Compound & Space group & System & Theory & Remark & Result \\
\hline
tetragonal Ta$_2$MoRh$_9$ & P4/mmm & V$_\text{Mo}$ (q = 0) center, 48-atom host supercell, chemical potentials taken from the elemental phases & DFT (PBEsol) & - & defect formation enthalpy ΔH$_f$ 2.53 eV \\
monoclinic CaAg$_2$ZnF$_8$ & C2/m & (010) facet, 10.3 Å slab & DFT-LDA & - & WF 7.50 eV \\
BaTlO6I & P312 & N substituting for O, 1 in 18 & MN15 & - & calculated widest band gap in the vicinity of the Fermi level 4.423 eV; calculated HOMO-LUMO gap 4.423 eV; total spin magnetic moment of the cell 1 Bohr magnetons; maximum local spin moment 0.630 Bohr magnetons \\
cubic Y$_3$AlN & Pm$\bar{3}$m & - & r2SCAN meta-GGA & - & V/N 21.7 Å3/atom \\
orthorhombic Co$_3$Pt$_2$Cu$_3$ & Pmmm & - & DFT (PBEsol) & - & density of states N(E) averaged over approximately E$_F$ ± 0.4 eV 1.119 states/eV per atom; spin polarisation near the Fermi level -67.45 %; maximum local spin moment 1.843 Bohr magnetons \\
orthorhombic HfTi$_2$N$_4$ & Cmcm & V$_\text{N}$ (q = 0) center (next to 4 Ti), 42-atom host supercell & DFT (PBEsol) & - & density of states N(E) averaged over approximately E$_F$ ± 0.4 eV 0.109 states/eV per atom \\
Pd5Al6 & C2/m & - & PET-MAD-S 1.6 (machine-learned potential) & without LO-TO splitting & highest phonon wavenumber at q = 0 (without LO–TO splitting) 344 1/cm \\
monoclinic chromium tetraphosphide & C2/c & - & r2SCAN meta-GGA & - & density of states N(E) averaged over approximately E$_F$ ± 0.4 eV 0.225 states/eV per atom \\